Calculations on Nb3TaN4 (space group P-6m2) with revPBE (remark: doubtful) yield a DOS within ~0.2 eV of EF of 0.092 states/eV per atom.
With PBEsol, we obtain for Fe2O3 (space group R-3c) (-3% equibiaxial strain in (0001)) a DOS within ~0.2 eV of EF of 0.770 states/eV per atom, a spin polarisation in the vicinity of the Fermi level of -96.92 %, a max. atomic spin moment ms of 0.933 μ_B, a total energy per atom referenced to zero strain of 16.91 meV/atom and an average in-plane normal stress (+ tensile, − compressive) of -10.14 GPa. Experimentally, unstrained Fe2O3 (α, corundum, R-3c) has an ordered moment of 5 μB (for Fe).
With LDA, we obtain for Pt2Ru3 (space group P-3m1) (same cell size and shape as Ru3Ni2) a DOS within ~0.2 eV of EF of 1.116 states/eV per atom.
Calculations on Pb4Au (space group Ccce) (shear strain of +3.6% between the [100] and [001] directions) with PBE yield a DOS within ~0.2 eV of EF of 0.469 states/eV per atom.
Calculations on CdO (space group P4/nmm) with PBEsol+D3(BJ) (remark: doubtful) yield a DOS within ~0.2 eV of EF of 0.102 states/eV per atom.
Calculations on NiHI (space group P6_3/mmc) (ε_[0001] = +0.75%, uniaxial) with LDA (remark: doubtful) yield a DOS within ~0.2 eV of EF of 0.510 states/eV per atom.
With revTPSS, we obtain for Co2RhRu (space group P3m1) a DOS within ~0.2 eV of EF of 1.028 states/eV per atom, a mean Fermi speed of 3.643 10⁵ m/s, a spin polarisation in the vicinity of the Fermi level of -10.32 % and a max. atomic spin moment ms of 1.726 μ_B.
With PBE, we obtain for PbSiGe2 (space group P3m1) (ε_[0001] = -2.25%, uniaxial) a DOS within ~0.2 eV of EF of 0.134 states/eV per atom, a total energy per atom referenced to zero strain of 4.161 meV/atom and a uniaxial stress σ (positive in tension) of -2.093 GPa.